Simulation summary

PBEsol run on Na3LiI4 (space group Pm-3m) finished: θ_D from the mean sound velocity = 169.0 K